First-principles data

HSE06 + spin-orbit coupling predicts that conduction electrons in double perovskite Sr₂YNbO₆ has a S (300 K, doping 1e+18 cm⁻³) of -498 μV K⁻¹, a S (300 K, doping 1e+19 cm⁻³) of -306 μV K⁻¹, a S (300 K, doping 1e+20 cm⁻³) of -167 μV K⁻¹ and a S (300 K, doping 1e+21 cm⁻³) of -97 μV K⁻¹.

HSE06 + spin-orbit coupling gives conduction electrons in ordered AgIn₀.₅Ga₀.₅O₂ (P3̄m1, no. 164) a S (300 K, doping 1e+18 cm⁻³) of -356 μV K⁻¹, a S (300 K, doping 1e+19 cm⁻³) of -171 μV K⁻¹ and a S (300 K, doping 1e+20 cm⁻³) of -49 μV K⁻¹.

r2SCAN + spin-orbit coupling gives conduction electrons in scandium gallium oxide Sc₃GaO₆ (R3̄, no. 148) a S (300 K, doping 1e+18 cm⁻³) of -726 μV K⁻¹, a S (300 K, doping 1e+19 cm⁻³) of -528 μV K⁻¹, a S (300 K, doping 1e+20 cm⁻³) of -331 μV K⁻¹ and a S (300 K, doping 1e+21 cm⁻³) of -144 μV K⁻¹.

r2SCAN + spin-orbit coupling predicts that free holes in zinc oxide ZnO (P6₃mc, no. 186) (remark: The undoped crystal's own electrons and holes change the coefficient by 10 μV/K or more up to 10¹⁸ per cm³ at 900 K, and the second set's often at heavier doping and lower temperature too. Those values hang on the gap, and on giving electrons and holes the same relaxation time. r2SCAN usually makes a gap too narrow. HSE06 gives these bands a gap of 2.45 eV) has a S (300 K, doping 1e+18 cm⁻³) of 639 μV K⁻¹, a S (300 K, doping 1e+19 cm⁻³) of 443 μV K⁻¹, a S (300 K, doping 1e+20 cm⁻³) of 256 μV K⁻¹ and a S (300 K, doping 1e+21 cm⁻³) of 102 μV K⁻¹.

HSE06 + spin-orbit coupling gives conduction electrons in rubidium antimonide RbSb₂ (C2/m, no. 12) a S (300 K, doping 1e+18 cm⁻³) of -444 μV K⁻¹, a S (300 K, doping 1e+19 cm⁻³) of -266 μV K⁻¹, a S (300 K, doping 1e+20 cm⁻³) of -134 μV K⁻¹ and a S (300 K, doping 1e+21 cm⁻³) of -48 μV K⁻¹.

r2SCAN + spin-orbit coupling gives electrons in SrTa2N4 (Cmcm) (remark: The undoped crystal's own electrons and holes change the coefficient by 10 μV/K or more up to 10¹⁸ per cm³ at 600 K and up to 10¹⁹ at 900 K, and the second set's often at heavier doping and lower temperature too. Those values hang on the gap, and on giving electrons and holes the same relaxation time. r2SCAN usually makes a gap too narrow. HSE06 gives these bands a gap of 1.15 eV) a S (300 K, doping 1e+18 cm⁻³) of -418 μV K⁻¹, a S (300 K, doping 1e+19 cm⁻³) of -226 μV K⁻¹ and a S (300 K, doping 1e+20 cm⁻³) of -75 μV K⁻¹.

HSE06 + spin-orbit coupling predicts that conduction electrons in elpasolite-type (NH₄)₂NaAlF₆ has a S (300 K, doping 1e+18 cm⁻³) of -413 μV K⁻¹, a S (300 K, doping 1e+19 cm⁻³) of -221 μV K⁻¹ and a S (300 K, doping 1e+20 cm⁻³) of -72 μV K⁻¹.

HSE06 + spin-orbit coupling predicts that free holes in Ge3 S14 Y6 (P3, no. 143) (remark: The holes are so heavy that they may hop rather than move in bands, which the calculation assumes) has a S (300 K, doping 1e+18 cm⁻³) of 738 μV K⁻¹, a S (300 K, doping 1e+19 cm⁻³) of 539 μV K⁻¹, a S (300 K, doping 1e+20 cm⁻³) of 340 μV K⁻¹ and a S (300 K, doping 1e+21 cm⁻³) of 131 μV K⁻¹.

HSE06 + spin-orbit coupling predicts that free holes in barium silver antimonide BaAgSb (P6₃/mmc, no. 194) has a S (300 K, doping 1e+18 cm⁻³) of 238 μV K⁻¹, a S (300 K, doping 1e+19 cm⁻³) of 88 μV K⁻¹ and a S (300 K, doping 1e+20 cm⁻³) of 39 μV K⁻¹.

r2SCAN + spin-orbit coupling gives free holes in barium strontium tantalum oxide Ba₃SrTa₂O₉ (P3̄m1, no. 164) a S (300 K, doping 1e+18 cm⁻³) of 767 μV K⁻¹, a S (300 K, doping 1e+19 cm⁻³) of 569 μV K⁻¹, a S (300 K, doping 1e+20 cm⁻³) of 372 μV K⁻¹ and a S (300 K, doping 1e+21 cm⁻³) of 179 μV K⁻¹.

HSE06 + spin-orbit coupling predicts that free holes in Bi2 O7 Te2 (C2/m, no. 12) has a S (300 K, doping 1e+18 cm⁻³) of 645 μV K⁻¹, a S (300 K, doping 1e+19 cm⁻³) of 447 μV K⁻¹, a S (300 K, doping 1e+20 cm⁻³) of 251 μV K⁻¹ and a S (300 K, doping 1e+21 cm⁻³) of 75 μV K⁻¹.

HSE06 + spin-orbit coupling gives free holes in indium molybdenum oxide In₆MoO₁₂ (R3̄, no. 148) (remark: The holes are so heavy that they may hop rather than move in bands, which the calculation assumes) a S (300 K, doping 1e+18 cm⁻³) of 782 μV K⁻¹, a S (300 K, doping 1e+19 cm⁻³) of 584 μV K⁻¹, a S (300 K, doping 1e+20 cm⁻³) of 386 μV K⁻¹ and a S (300 K, doping 1e+21 cm⁻³) of 194 μV K⁻¹.

HSE06 + spin-orbit coupling gives conduction electrons in β-KSiH₃ (Pnma, no. 62) a S (300 K, doping 1e+18 cm⁻³) of -466 μV K⁻¹, a S (300 K, doping 1e+19 cm⁻³) of -274 μV K⁻¹, a S (300 K, doping 1e+20 cm⁻³) of -132 μV K⁻¹ and a S (300 K, doping 1e+21 cm⁻³) of -82 μV K⁻¹.

HSE06 + spin-orbit coupling gives conduction electrons in lead oxide Pb₃O₄ (P4₂/mbc, no. 135) a S (300 K, doping 1e+18 cm⁻³) of -364 μV K⁻¹, a S (300 K, doping 1e+19 cm⁻³) of -178 μV K⁻¹ and a S (300 K, doping 1e+20 cm⁻³) of -54 μV K⁻¹.

HSE06 + spin-orbit coupling predicts that conduction electrons in Al2 Mg1 Se2 Te2 (C2, no. 5) has a S (300 K, doping 1e+18 cm⁻³) of -349 μV K⁻¹, a S (300 K, doping 1e+19 cm⁻³) of -165 μV K⁻¹ and a S (300 K, doping 1e+20 cm⁻³) of -50 μV K⁻¹.

r2SCAN + spin-orbit coupling gives conduction electrons in lanthanum sulfide La₂S₃ (Pnma, no. 62) a S (300 K, doping 1e+18 cm⁻³) of -402 μV K⁻¹, a S (300 K, doping 1e+19 cm⁻³) of -212 μV K⁻¹ and a S (300 K, doping 1e+20 cm⁻³) of -68 μV K⁻¹.

HSE06 + spin-orbit coupling predicts that conduction electrons in B1 In2 O12 P3 (P6₃/m, no. 176) has a S (300 K, doping 1e+18 cm⁻³) of -419 μV K⁻¹, a S (300 K, doping 1e+19 cm⁻³) of -227 μV K⁻¹ and a S (300 K, doping 1e+20 cm⁻³) of -76 μV K⁻¹.

HSE06 + spin-orbit coupling gives free holes in Al1 Cu1 Se1 Te1 (I2₁2₁2₁, no. 24) a S (300 K, doping 1e+18 cm⁻³) of 456 μV K⁻¹, a S (300 K, doping 1e+19 cm⁻³) of 272 μV K⁻¹, a S (300 K, doping 1e+20 cm⁻³) of 128 μV K⁻¹ and a S (300 K, doping 1e+21 cm⁻³) of 60 μV K⁻¹.

HSE06 + spin-orbit coupling gives electrons in C6H12O14P2Zn (P-1) a S (300 K, doping 1e+18 cm⁻³) of -688 μV K⁻¹, a S (300 K, doping 1e+19 cm⁻³) of -490 μV K⁻¹, a S (300 K, doping 1e+20 cm⁻³) of -290 μV K⁻¹ and a S (300 K, doping 1e+21 cm⁻³) of -88 μV K⁻¹.

HSE06 + spin-orbit coupling predicts that conduction electrons in Cu₂C₃N₃H₃I₂ (Cmc2₁, no. 36) has a S (300 K, doping 1e+18 cm⁻³) of -646 μV K⁻¹, a S (300 K, doping 1e+19 cm⁻³) of -448 μV K⁻¹, a S (300 K, doping 1e+20 cm⁻³) of -256 μV K⁻¹ and a S (300 K, doping 1e+21 cm⁻³) of -94 μV K⁻¹.

r2SCAN + spin-orbit coupling predicts that conduction electrons in lanthanum ruthenium germanide La₂Ru₃Ge₅ (Ibam, no. 72) (remark: The undoped crystal's own electrons and holes change the coefficient by 10 μV/K or more up to 10²¹ per cm³ at 300 K, up to 10²¹ at 600 K and up to 10²¹ at 900 K, and the second set's often at heavier doping and lower temperature too. Those values, of which some even have their sign reversed, hang on the overlap, and on giving electrons and holes the same relaxation time. HSE06 gives these bands no gap) has a S (300 K, doping 1e+18 cm⁻³) of 21 μV K⁻¹, a S (300 K, doping 1e+19 cm⁻³) of 20 μV K⁻¹, a S (300 K, doping 1e+20 cm⁻³) of 11 μV K⁻¹ and a S (300 K, doping 1e+21 cm⁻³) of -33 μV K⁻¹.

r2SCAN + spin-orbit coupling predicts that conduction electrons in copper niobium oxide CuNb₃O₈ (P2₁/c, no. 14) (remark: The undoped crystal's own electrons and holes change the coefficient by 10 μV/K or more up to 10¹⁸ per cm³ at 600 K and up to 10²⁰ at 900 K, and the second set's often at heavier doping and lower temperature too. Those values hang on the gap, and on giving electrons and holes the same relaxation time. r2SCAN usually makes a gap too narrow. HSE06 gives these bands a gap of 1.76 eV; The electrons are so heavy that they may hop rather than move in bands, which the calculation assumes) has a S (300 K, doping 1e+18 cm⁻³) of -698 μV K⁻¹, a S (300 K, doping 1e+19 cm⁻³) of -500 μV K⁻¹, a S (300 K, doping 1e+20 cm⁻³) of -304 μV K⁻¹ and a S (300 K, doping 1e+21 cm⁻³) of -131 μV K⁻¹.

HSE06 + spin-orbit coupling predicts that free holes in Na4 P2 S6 (C2/m, no. 12) has a S (300 K, doping 1e+18 cm⁻³) of 619 μV K⁻¹, a S (300 K, doping 1e+19 cm⁻³) of 421 μV K⁻¹, a S (300 K, doping 1e+20 cm⁻³) of 229 μV K⁻¹ and a S (300 K, doping 1e+21 cm⁻³) of 73 μV K⁻¹.

HSE06 + spin-orbit coupling gives conduction electrons in zinc tin sulfide Zn₂SnS₄ (I4̄2m, no. 121) a S (300 K, doping 1e+18 cm⁻³) of -331 μV K⁻¹, a S (300 K, doping 1e+19 cm⁻³) of -151 μV K⁻¹ and a S (300 K, doping 1e+20 cm⁻³) of -43 μV K⁻¹.